Simulation summary

Q: What does the study of adsorption in BEEF-vdW (on RPBE's structures) give for the (001) surface of YMnB in P4/nmm?
A: The Bayesian error estimate σ for the adsorption energy of oxygen (BEEF-vdW) is 0.35 eV.

Q: What does the study of adsorption in BEEF-vdW (on RPBE's structures) give for orthorhombic PtGe(011) surface?
A: The Bayesian error estimate σ for the adsorption energy of oxygen (BEEF-vdW) is 0.20 eV, the σ(E_ads) of CO from the BEEF-vdW ensemble is 0.15 eV and the standard deviation of E_ads(O) − E_ads(CO) over the BEEF-vdW ensemble is 0.27 eV.

Task: estimate the the study of adsorption in BEEF-vdW (on RPBE's structures) result for Zr₃Mg(100) surface in Pm3̄m.
Answer: Bayesian error estimate σ for the adsorption energy of oxygen (BEEF-vdW) 0.33 eV

Task: estimate the the study of adsorption in BEEF-vdW (on RPBE's structures) result for NiTe(0001) surface in R3̄m.
Answer: Bayesian error estimate σ for the adsorption energy of oxygen (BEEF-vdW) 0.11 eV, σ(E_ads) of OOH from the BEEF-vdW ensemble 0.35 eV and standard deviation of E_ads(O) − E_ads(OOH) over the BEEF-vdW ensemble 0.28 eV

Task: estimate the the study of adsorption in BEEF-vdW (on RPBE's structures) result for 1T-PtTe₂(0001) surface.
Answer: Bayesian error estimate σ for the adsorption energy of oxygen (BEEF-vdW) 0.07 eV, σ(E_ads) of OOH from the BEEF-vdW ensemble 0.32 eV and standard deviation of E_ads(O) − E_ads(OOH) over the BEEF-vdW ensemble 0.26 eV

Task: estimate the the study of adsorption in BEEF-vdW (on RPBE's structures) result for the (010) surface of Y3Ge7 in Cmmm.
Answer: Bayesian error estimate σ for the adsorption energy of oxygen (BEEF-vdW) 0.47 eV

Task: estimate the the study of adsorption in BEEF-vdW (on RPBE's structures) result for the (110) surface of Fe2Co3 in I4/mmm.
Answer: Bayesian error estimate σ for the adsorption energy of oxygen (BEEF-vdW) 0.21 eV

Q: What does the study of adsorption in BEEF-vdW (on RPBE's structures) give for B19 PtV(001) surface?
A: The Bayesian error estimate σ for the adsorption energy of oxygen (BEEF-vdW) is 0.34 eV.

Q: What does the study of adsorption in BEEF-vdW (on RPBE's structures) give for Ti₃AlN₂ MAX phase(101̄0) surface?
A: The Bayesian error estimate σ for the adsorption energy of oxygen (BEEF-vdW) is 0.37 eV.

Task: estimate the the study of adsorption in BEEF-vdW (on RPBE's structures) result for CrB-type YGe(010) surface.
Answer: Bayesian error estimate σ for the adsorption energy of oxygen (BEEF-vdW) 0.39 eV

Task: estimate the the study of adsorption in BEEF-vdW (on RPBE's structures) result for B2 NiMn(110) surface in Pm3̄m.
Answer: Bayesian error estimate σ for the adsorption energy of oxygen (BEEF-vdW) 0.24 eV

Q: What does the study of adsorption in BEEF-vdW (on RPBE's structures) give for MoZrN(001) surface in P4/nmm?
A: The Bayesian error estimate σ for the adsorption energy of oxygen (BEEF-vdW) is 0.39 eV.

Q: What does the study of adsorption in BEEF-vdW (on RPBE's structures) give for Fe₆BP(201̄) surface in C2?
A: The Bayesian error estimate σ for the adsorption energy of oxygen (BEEF-vdW) is 0.23 eV.

Task: estimate the the study of adsorption in BEEF-vdW (on RPBE's structures) result for PdTe(0001) surface in R3̄m.
Answer: Bayesian error estimate σ for the adsorption energy of oxygen (BEEF-vdW) 0.13 eV, σ(E_ads) of OOH from the BEEF-vdW ensemble 0.31 eV and standard deviation of E_ads(O) − E_ads(OOH) over the BEEF-vdW ensemble 0.20 eV

Q: What does the study of adsorption in BEEF-vdW (on RPBE's structures) give for L12 Pt₃Sc(111) surface?
A: The Bayesian error estimate σ for the adsorption energy of oxygen (BEEF-vdW) is 0.19 eV, the σ(E_ads) of CO from the BEEF-vdW ensemble is 0.29 eV and the standard deviation of E_ads(O) − E_ads(CO) over the BEEF-vdW ensemble is 0.39 eV.

Task: estimate the the study of adsorption in BEEF-vdW (on RPBE's structures) result for Sc₅Ge₂Sb₂(100) surface in Cmce.
Answer: Bayesian error estimate σ for the adsorption energy of oxygen (BEEF-vdW) 0.60 eV

Task: estimate the the study of adsorption in BEEF-vdW (on RPBE's structures) result for MoLa₂N₃(001) surface in Immm.
Answer: Bayesian error estimate σ for the adsorption energy of oxygen (BEEF-vdW) 0.30 eV

Task: estimate the the study of adsorption in BEEF-vdW (on RPBE's structures) result for delta-MoN(101̄0) surface in P6₃mc.
Answer: Bayesian error estimate σ for the adsorption energy of oxygen (BEEF-vdW) 0.36 eV, Bayesian error estimate σ for the adsorption energy of nitrogen (BEEF-vdW) 0.38 eV and BEEF-vdW ensemble uncertainty in the adsorption energy difference between N and O 0.09 eV

Q: What does the study of adsorption in BEEF-vdW (on RPBE's structures) give for phi-In₂Ag(110) surface?
A: The Bayesian error estimate σ for the adsorption energy of oxygen (BEEF-vdW) is 0.33 eV, the σ(E_ads) of OOH from the BEEF-vdW ensemble is 0.28 eV and the standard deviation of E_ads(O) − E_ads(OOH) over the BEEF-vdW ensemble is 0.19 eV.

Q: What does the study of adsorption in BEEF-vdW (on RPBE's structures) give for InAg₂Y(110) surface in Fm3̄m?
A: The Bayesian error estimate σ for the adsorption energy of oxygen (BEEF-vdW) is 0.29 eV.

Q: What does the study of adsorption in BEEF-vdW (on RPBE's structures) give for Zr₅Mg₃(001) surface in Pmm2?
A: The Bayesian error estimate σ for the adsorption energy of oxygen (BEEF-vdW) is 0.37 eV.